Calculated properties

With r2SCAN+rVV10//rev-vdW-DF2, we obtain for solid Tm(C2H12B2N)3(thf) (C2H12B2N has SMILES [BH3-][N+]([BH3-])(C)C) (molecular crystal, space group P21/c, 4 formula units per primitive cell) (remark: the same calculation in rev-vdW-DF2 missed its lab check on differences between like compounds) a heat of sublimation at 298 K of 150.5 kJ/mol.
With rev-vdW-DF2, we obtain for Hf(NH)Br3 on the Hf/N-terminated (100) surface of HfN a net adsorbate charge (Bader partitioning of the electron density) of -1.12 e, an adsorption-induced work function shift Δφ for a surface area of 1.03 nm² per adsorbate of 0.75 eV and a highest harmonic wavenumber of the adsorbate of 3427 1/cm.
With r2SCAN ΔSCF on r2SCAN+rVV10 geometries, we obtain for a surface Si atom (bonded to 4 Ni and Si, and to N of the adsorbate; level with the adsorbate-free surface's top heavy atom) beside intact adsorbed MeNH2 on clean (010)-oriented NiSi surface (Pnma convention, b shorter than a and c) (coverage 0.89 per nm²) (remark: its lab check passed, but had no case like this; the thin slab distorts; the surface is metastable, as it has a lower form) a Si 2p3/2 binding energy (referenced to the Fermi level, calibrated to one measured line) of 99.83 eV, a Si 2p3/2 binding energy shift relative to the substrate peak of 0.27 eV, an initial-state component of the Si 2p3/2 binding energy shift with respect to the substrate line of 0.16 eV and a final-state relaxation term in BE(Si 2p3/2) − BE(substrate Si 2p3/2) of 0.11 eV.
Calculations on the reaction O-SiH(NMe2)2* + glycol → O-SiH(NMe2)(OCH2CH2OH)* + HNMe2 (co-reactant's ligand exchange; following O-H* + SiH(NMe2)3 → O-SiH(NMe2)2* + HNMe2; the grafted Si is bonded to one O of the surface) on (101)-oriented alpha-cristobalite SiO2 with a silanol number of 4.9 OH/nm2 (all single silanols) (1.63 nm² cell) with RPBE//r2SCAN+rVV10 (remark: r2SCAN+rVV10 missed its lab check on barriers) yield an intrinsic activation energy (adsorbed state to transition state) of 1.25 eV, an E_TS relative to the separated reactants of 0.93 eV and an E(TS) − E(adsorbed products) of 1.59 eV.
Calculations on Ni(CH3NC(CH3)NCH2)(Me-amd) adsorbed on Al-terminated NiAl(100) (Me-amd: N,N'-dimethylacetamidinate) with optB88-vdW//rev-vdW-DF2 (remark: the same calculation in rev-vdW-DF2 missed its lab check; some starts fell apart, so it may be short-lived) yield a formation energy relative to Ni(s), CH4(g), NH3(g) and H2(g) of 3.62 eV.
With PBEsol on r2SCAN geometries, we obtain for iron impurity atoms dissolved in Hf (P6_3/mmc, hexagonal) (remark: the same calculation in r2SCAN missed its lab check on differences between solutes) an activation energy for vacancy-mediated diffusion at equilibrium, referenced to the most stable site of 3.00 eV.
Calculations on the reaction Si-H* + GaMe3 → Si-Me* + GaHMe2 (ligand's swap with surface hydrogen) on H-saturated Si(100)-2×1 (two H per dimer, one on each Si) (1.18 nm² cell) with rev-vdW-DF2//r2SCAN+rVV10 (remark: not checked against measurements) yield a reactant adsorption energy (negative if bound) of -0.45 eV, a reaction energy from separated reactants to separated products of -0.11 eV, an E_rxn at the preferred site among those considered (non-interacting reactants to non-interacting products) of -0.17 eV, a reaction energy from isolated reactants to adsorbed products (before desorption) of -0.49 eV and a desorption energy of the gas-phase product of 0.38 eV.
Calculations on an In atom (bonded to 5 O; 3.71 Å from the defect) at interstitial H (charge -1; as H on metal; nearest metals Zn at 1.7 Å, In at 1.9 Å, In at 3.1 Å, Zn at 3.2 Å and In at 3.2 Å) in amorphous 4:1:1 indium-gallium-zinc oxide with HSE06 on r2SCAN geometries (remark: such values missed their lab check, which had only other elements; a learned potential made the glass; usually not the lowest form at this charge) yield a ¹¹⁵In C_Q of -247 MHz.
Calculations on a Ga atom (with a share of the trapped electrons; neighbours O at 1.89, 1.91 and 1.98 Å; nearest metal Ga at 2.52 Å; 1.63 Å from the defect) at an O vacancy (charge 0; the missing O was bonded to 2 Ga and 1 Zn; nearest metals Ga at 1.5 Å, Ga at 1.6 Å, Zn at 2.7 Å, Ga at 3.0 Å and Ga at 3.5 Å) in amorphous 1:4:1 indium-gallium-zinc oxide with HSE06 on r2SCAN geometries (remark: such values missed their lab check; a learned potential made the glass) yield a C_Q(⁷¹Ga) of -25.0 MHz and an asymmetry parameter η of the electric field gradient tensor of 0.60.
With RPBE, we obtain for a 6-atom titanium nucleus on the clean RuAl(110) surface (unreacted with the surface) (remark: the same calculation in r2SCAN+rVV10 missed its lab check) an E_upright/heaped − E_flat of 1.86 eV.
With HSE, we obtain for the (Cu_Zn–S_O) defect complex in ZnO (charge 0, spin 1/2, about Cs symmetry, nucleus: O with 4 Zn at 1.98 to 1.99 Å, 2.85 Å from the atom with the most spin) an isotropic hyperfine interaction with the oxygen-17 nucleus of -4.09 MHz, an anisotropic ¹⁷O hyperfine coupling constant b (A∥ = a + 2b) of -1.57 MHz, a ¹⁷O quadrupole coupling constant of 0.42 MHz, a η_Q of 0.07, a net spin within the atom's Voronoi cell of 0.008 electrons and a PAW-sphere s spin population of the atom of 0.001 electrons.
With r²SCAN, we obtain for the (Sc_Al–v_N) defect complex in AlN (in its lowest form at each charge) (remark: not checked against measurements) a lowest principal value of the defect elastic dipole, q = -1, Fermi energy at the valence-band maximum (expansion positive) of 0.5 eV, a middle of the three eigenvalues of the elastic dipole P, charge state q = -1, Fermi level pinned at the VBM, P > 0 for expansion of 10.0 eV and a maximum principal elastic dipole, charge -1, E_F − E_VBM = 0 (positive for expansion) of 14.2 eV.
Calculations on the reaction WCl6(g) + (CH3)3CNH2(g) → W(s) + CH3CCH(g) + HCN(g) + 6 HCl(g) with ωB97M(2) with measured sublimation enthalpies (remark: the same calculation in ωB97M-V missed its lab check) yield a reaction enthalpy at 298 K of 4.97 eV.
With HSE06 on r2SCAN geometries, we obtain for an O vacancy holding one H (charge 0; as H on metal; the missing O was bonded to 2 Ga and 2 Zn; nearest metals Zn at 1.7 Å, Zn at 2.0 Å, Ga at 2.2 Å, Ga at 2.4 Å and Zn at 3.4 Å) in amorphous InGaZnO4 (remark: not checked against measurements; a learned potential made the glass; this form is never the stable one in HSE06) a standard deviation of the full EPR spectrum due to In, Ga and H hyperfine splittings of 150.3 mT, a square root of the second central moment of the full EPR spectrum due to In, Ga and H hyperfine interactions without the nucleus contributing most of 26.8 mT and a participation ratio P of the spin distribution (~170-atom cell, whole cell = 1) of 0.047.
Calculations on the gas-phase ligand exchange Cu(hfac)(vtms) + BH3 → CuH(vtms) + BH2OC(CF3)(CHC(CF3)(O)) (hfac: hexafluoroacetylacetonate, vtms: vinyltrimethylsilane, SiC5H12) with transition-state theory with Eckart tunneling on PBE0-D3(BJ)//ωB97X-D3(BJ) (remark: not checked against measurements; overstated, as the saddle lies below the reactants) yield a log10 of the high-pressure-limit rate constant (cm³ molecule⁻¹ s⁻¹) at 100 °C of -10.3, a log10 of the high-pressure-limit rate constant (cm³ molecule⁻¹ s⁻¹) at 200 °C of -9.7, a log10 of the high-pressure-limit rate constant (cm³ molecule⁻¹ s⁻¹) at 300 °C of -9.5 and a log10 of the high-pressure-limit rate constant (cm³ molecule⁻¹ s⁻¹) at 400 °C of -9.9.
Calculations on one impact of a neutral 25 eV Ar atom on initially bare TiN(100), after 11.2 exchanges per nm² of N for 2 O (incident along the normal, aimed at a point 0.1 Å from the highest Ti atom, on a line that passes 0.10 Å from Ti at the top and 1.69 Å from O 0.4 Å above the top, slab at 0 K, at the moment of the greatest force on the projectile) with r2SCAN+rVV10 on r2SCAN geometries (remark: not checked against measurements; one trajectory, not a mean) yield an E_pot − E_pot(slab at rest, projectile at ∞) of 15.65 eV.
Calculations on a Zn atom (bonded to 4 O and 1 H; to 5 O without the defect; 2.10 Å from the defect) at an O vacancy holding one H (charge -1; as H on metal; the missing O was bonded to 1 In and 3 Zn; nearest metals Zn at 2.2 Å, Zn at 2.2 Å, Zn at 2.2 Å, In at 2.3 Å and Zn at 2.7 Å) in amorphous In-Zn oxide (In:Zn = 1:1) with r²SCAN (remark: not checked against measurements; a learned potential made the glass; it may ionize in a larger cell; metals trap two of the electrons, and in HSE06 such forms are almost never as stable as charge +1; without the cell's charged background, about 0.2 eV higher per unit of positive charge; with the core hole its sign may differ) yield an initial-state Zn 1s binding energy relative to the average for zinc in the defect-free film of 0.34 eV and a Zn 1s binding energy shift in the initial-state approximation, relative to the same atom without the defect of 0.54 eV.
Calculations on the point defect Fe_Sn in tetragonal rutile SnO2 (in its lowest form at each charge) with r²SCAN (remark: the supercell may bias an open shell's anisotropy; not checked against measurements) yield a linear strain dependence of the formation energy under in-plane biaxial tension on (001), defect charge +1, Fermi level pinned at the valence band edge of 128 meV/% and a formation energy change per unit tensile strain under [100] uniaxial stress, q = +1, E_F at the valence band maximum of 26 meV/%.
Calculations on a Cl atom (bonded to Pt of the surface) of reacted SiMe3Cl (split into C3H9Si (on O) and Cl (on Pt)) on (2×2) phase of fcc-site O on Pt(111) at 1/4 ML coverage (coverage 0.94 per nm²) with r2SCAN on r2SCAN+rVV10 geometries (remark: other products may be lower) yield a ground-state partial charge on Cl from Bader analysis of -0.41 e, a net Bader charge of the core-ionized chlorine atom, core-hole charge included of 0.04 e and a number of electrons gained by the adsorbate on core-hole formation from Bader analysis, which overestimates the charge transfer of 0.56.
Calculations on the gas-phase ligand-exchange TS for BCl2CH3 + Al(CH3)3 → BCl(CH3)2 + Al(CH3)2Cl (singlet path) with ωB97X-D3(BJ) yield a r(B–Cl) for the bond being broken of 1.83 Å, a Mayer bond order for the B-Cl bond being cleaved of 1.00, a r(Al–C) for the bond being broken of 2.00 Å, a Mayer bond order for the Al-C bond being cleaved of 0.89, a r(B–C) for the bond being formed of 2.49 Å and a MBO(B···C) for the bond being formed of 0.22.
With HSE06-D3//r2SCAN+rVV10, we obtain for atomic Br on the unpassivated (-111) facet of m-ZrO2 (coverage 0.75 per nm²) (remark: not checked against measurements) an E_ad (negative values indicate attraction to the surface) of -1.25 eV and a binding energy relative to ½ Br2 (negative = more stable than ½ Br2) of -0.10 eV.
Calculations on O3 on bare TiO2 anatase (001) (coverage 0.78 per nm², intact) with r2SCAN+rVV10 (remark: the real surface's reconstruction is left out; the surface is metastable, as it has a lower form; at best metastable, as a reacted form is lower in r2SCAN+rVV10; a bond of the surface opens) yield an energy cost of deforming the surface to its adsorbed geometry of 2.59 eV, an adsorbate deformation energy of 1.03 eV, an adsorbate-surface interaction energy relative to the deformed fragments of -5.05 eV, a dispersion component of the adsorption energy from the nonlocal correlation functional of -0.17 eV, a change in vibrational zero-point energy (ZPE) due to adsorption of 0.05 eV and a highest harmonic vibrational frequency of the adsorbate of 946 1/cm.
With PBEsol ΔSCF on r2SCAN+rVV10 geometries, we obtain for an F atom (bonded to Ti, and to Hf of the surface; one of 2 alike) of intact adsorbed TiF4 on hydroxylated monoclinic HfO2(-111), with 2.3 terminal OH and 2.3 bridging OH per nm² (coverage 0.76 per nm²) (remark: its lab check passed, but had no case like this) a F 1s BE (vs. E_vac of the adsorbate-free surface, one-point calibration to experiment) of 690.39 eV.
Calculations on Ir-on-Ir(211) thermal ALD (pulse sequence: Ir(acac)3, O3, H2) (doses: 10 Pa for 2 s then 100 Pa for 10 s then 100 Pa for 10 s, with 5 s purges, acac: acetylacetonate) with a mean-field microkinetic model on r2SCAN+rVV10//rev-vdW-DF2 (worse than guessing on published processes) (remark: this model missed its lab check; every site acts as a step edge in the model; the model has no sink for the precursor's carbon, so any that stays limits growth) yield an onset temperature of the ALD window in a scan from 50 to 400 °C of 175 °C.
Calculations on interstitial Ir (Ir_i) diffusion in ZrC (Fm-3m, cubic) with PBEsol on r2SCAN geometries (remark: not checked against measurements) yield a barrier to long-range 3D migration of 1.76 eV, a transition-state solution energy of Ir, highest saddle, vs. elemental bulk Ir of 8.76 eV, an energy of the true interstitial relative to the lowest-energy configuration, in which it occupies a host site of 0.96 eV and a migration barrier for purely interstitial diffusion, without occupying a host lattice site of 0.80 eV.
Calculations on a Zn atom (bonded to 4 O; 2.76 Å from the defect) at interstitial H (charge -1; as H on metal; nearest metals In at 1.8 Å, In at 2.2 Å, Zn at 2.8 Å, In at 3.2 Å and Ga at 3.4 Å) in amorphous 3:2:1 indium-gallium-zinc oxide with r²SCAN (remark: not checked against measurements; a learned potential made the glass; usually not the lowest form at this charge; without the cell's charged background, about 0.2 eV higher per unit of positive charge; with the core hole its sign may differ) yield an initial-state Zn 1s binding energy relative to the average for zinc in the defect-free film of -0.10 eV and a Zn 1s binding energy shift in the initial-state approximation, relative to the same atom without the defect of 0.05 eV.
With ωB97M-V/SMD//B3LYP-D4, we obtain for aqueous-phase Si–Br scission of SiH3-Br by the HF2⁻ ion (3 further explicit waters, etchant at 1 mol/L, associative path) (remark: this method missed its lab check; no saddle was found, so a constrained structure stands in for it) an electronic energy of TS2 (Si-Br bond cleavage) relative to the separated reactants of -81.7 kJ/mol.
With HSE06 band edges on the r2SCAN+rVV10 line-up, we obtain for a shorted capacitor of polar (Pca21) Hf0.5Zr0.5O2 (001) between Mo(110) electrodes (8 cation planes thick, ordered alloy, bcc Mo strained to fit the film, single domain, polarization counted from cubic fluorite, with In in place of all the outermost cations and 1/2 O removed for each outermost cation at its top interface, polarized toward the top interface) (remark: this method missed its lab check; an interface reacted) an electron Schottky barrier height with polarization pointing away from the interface of 2.13 eV, an electron injection barrier at the electrode to which the polarization points of 2.70 eV, a hole barrier height for polarization directed away from the interface of 3.65 eV and a hole barrier Φ_h at the interface with positive bound polarization charge of 3.08 eV.
With r2SCAN+rVV10, we obtain for Fe adatom on free-standing monolayer 2H-MoSe2 (remark: not checked against measurements) a binding energy of the free neutral atom to the sheet (positive if bound) of 1.68 eV.
Calculations on a surface O atom (bonded to 2 Ta, and to Hf of the adsorbate; 1.9 Å below the adsorbate-free surface's top heavy atom) beside the adsorbed product of the step O-H* + O-Hf(NMe2)3* → (O)2Hf(NMe2)2* + HNMe2 (earlier: Hf(NMe2)4 binds at O-H and loses NMe2 as HNMe2) on amorphous Ta2O5 with 4.7 OH per nm² (coverage 0.79 per nm²) with PBEsol ΔSCF on r2SCAN+rVV10 geometries (remark: its lab check passed, but had no case like this; one small patch, and a learned potential made the glass; the surface is metastable, as it has a lower form; the product may have lower forms) yield an O 1s BE (vs. E_vac of the adsorbate-free surface, one-point calibration to experiment) of 535.30 eV and an O 1s binding energy shift relative to the substrate peak of -0.04 eV.
With r2SCAN+rVV10//rev-vdW-DF2, we obtain for the reaction cyclo[CH2CH2CH2CHCH]* → cyclo[CH2CH2CHCHCH]* + H* on Si/Ti-terminated C54-TiSi2(131) (axes a < b < c) (remark: not checked against measurements) a reaction energy at infinite separation of the adsorbed species of 0.35 eV.
Calculations on the intermediate in the aqueous oxidation of the Si-Si bond of Si(OH)3-Si(OH)3 (a cluster model of silicon) by H2O2 (3 further explicit waters, etchant at 1 mol/L, multistep oxidation; at this point: adduct) with B3LYP-D4/C-PCM yield a d(Si–Si) for the bond to the leaving group of 2.351 Å.